Calculated properties

r²SCAN+rVV10 run on SnGeO3 (space group No. 148) finished: calculated electronic band gap = 2.2 eV
HSE06+D3 run on CuSnP (space group R3m) finished: calculated electronic band gap = 0.0 eV
r²SCAN+rVV10 run on CuInSn2SiN4 (space group No. 14) finished: calculated electronic band gap = 1.2 eV
r²SCAN+rVV10 run on RbKAuBi (space group No. 57) finished: calculated electronic band gap = 1.3 eV
HSE06 run on NiSbAs (space group No. 9) finished: calculated electronic band gap = 0.8 eV
r2SCAN run on BaCa2O3 (space group No. 139) finished: calculated electronic band gap = 2.5 eV
r2SCAN run on Pt2FeAl (space group No. 139) finished: calculated electronic band gap = 0.0 eV
HSE06 run on Eu(SH)Br (space group No. 186) finished: calculated electronic band gap = 2.8 eV
r²SCAN+rVV10 run on RuWO5 (space group No. 14) finished: calculated electronic band gap = 0.2 eV
r²SCAN+rVV10 run on K8Ti9Te18 (space group No. 8) finished: calculated electronic band gap = 0.0 eV
r2SCAN run on Ba2ThGeO6 (space group No. 194) finished: calculated electronic band gap = 4.6 eV
HSE06 run on KZnP (space group No. 194) finished: calculated electronic band gap = 1.8 eV